Simulation summary

compound & symmetry & case & method & remark & result \\
\hline
trigonal LaScAlN$_{3}$ & P3m1, No. 156 & using the YScAlN$_{3}$ cell parameters & WC & - & density of states N(E) averaged over approximately E$_{F}$ ± 0.2 eV 0.081 states/eV per atom \\
tantalum(IV) sulfide & - & free-standing 2D crystal & WC & - & density of states N(E) averaged over approximately E$_{F}$ ± 0.2 eV 0.739 states/eV per atom \\
monoclinic Au$_{3}$PdSb & P2/m, No. 10 & - & DFT (LDA) & - & density of states N(E) averaged over approximately E$_{F}$ ± 0.2 eV 0.408 states/eV per atom \\
monoclinic Au$_{2}$PdInSn$_{4}$ & P2/m, No. 10 & ε$_{biax}$ = +1.5% in the (001) plane & DFT (PBEsol) & - & density of states N(E) averaged over approximately E$_{F}$ ± 0.2 eV 0.422 states/eV per atom; strain energy E$_{s}$ 2.359 meV/atom; average of the two in-plane principal stresses (tension taken as positive) 1.162 GPa \\
trigonal HgSiBi$_{2}$ & P3m1, No. 156 & at p = 6 GPa & DFT (PBE) & - & density of states N(E) averaged over approximately E$_{F}$ ± 0.2 eV 0.473 states/eV per atom; Fermi-surface average of v$_{F}$ 5.303 10⁵ m/s \\
B2 RuAl & Pm-3m & +2.4% biaxial strain in the (001) plane & revTPSS & - & density of states N(E) averaged over approximately E$_{F}$ ± 0.2 eV 0.794 states/eV per atom; Fermi-surface average of v$_{F}$ 5.497 10⁵ m/s; strain energy E$_{s}$ 16.21 meV/atom; average of the two in-plane principal stresses (tension taken as positive) 7.961 GPa \\
molybdenum ditelluride & - & free-standing 2D crystal, uniaxial ε = +1.5% along the shortest lattice translation & LDA (VWN) & doubtful & density of states N(E) averaged over approximately E$_{F}$ ± 0.2 eV 0.169 states/eV per atom \\
HfNbN2 & P-6m2 & - & rev-vdW-DF2 & - & density of states N(E) averaged over approximately E$_{F}$ ± 0.2 eV 0.499 states/eV per atom; Fermi-surface average of v$_{F}$ 5.469 10⁵ m/s \\
YNiC2 & Amm2 & -1% biaxial strain in the (001) plane & DFT (r2SCAN) & - & density of states N(E) averaged over approximately E$_{F}$ ± 0.2 eV 0.294 states/eV per atom; Fermi-surface average of v$_{F}$ 3.797 10⁵ m/s; strain energy E$_{s}$ 2.333 meV/atom; average of the two in-plane principal stresses (tension taken as positive) -3.051 GPa \\
orthorhombic LaNiAl$_{2}$ & Cmmm, No. 65 & under biaxial strain of +1.5% in the (001) plane, other dimensions fixed & vdW-DF-cx & - & density of states N(E) averaged over approximately E$_{F}$ ± 0.2 eV 0.795 states/eV per atom \\
tetragonal V$_{2}$HfCN$_{2}$ & I4/mmm, No. 139 & - & DFT (PBE) & - & density of states N(E) averaged over approximately E$_{F}$ ± 0.2 eV 0.713 states/eV per atom \\
FeCSe3 & R-3c & - & DFT (r2SCAN) & - & density of states N(E) averaged over approximately E$_{F}$ ± 0.2 eV 0.283 states/eV per atom; spin polarization around the Fermi energy 26.38 %; largest on-site spin moment 1.960 Bohr magnetons \\
hexagonal aluminum diboride & P6/mmm, No. 191 & under biaxial strain of +2.25% in the (10$\bar{1}$0) plane, other dimensions fixed & DFT (PBE) & doubtful & density of states N(E) averaged over approximately E$_{F}$ ± 0.2 eV 0.130 states/eV per atom \\
RuCuAl4 & I422 & +1% uniaxial strain along [110], other dimensions held & optB88-vdW & - & density of states N(E) averaged over approximately E$_{F}$ ± 0.2 eV 0.518 states/eV per atom; strain energy E$_{s}$ 0.992 meV/atom; uniaxial stress (tension positive) 1.804 GPa \\
ReMoO6 & - & sheet & DFT (PBEsol) & - & density of states N(E) averaged over approximately E$_{F}$ ± 0.2 eV 0.181 states/eV per atom \\
orthorhombic SbBN$_{2}$ & Cmm2, No. 35 & - & rev-vdW-DF2 & - & density of states N(E) averaged over approximately E$_{F}$ ± 0.2 eV 0.373 states/eV per atom; Fermi-surface average of v$_{F}$ 4.422 10⁵ m/s \\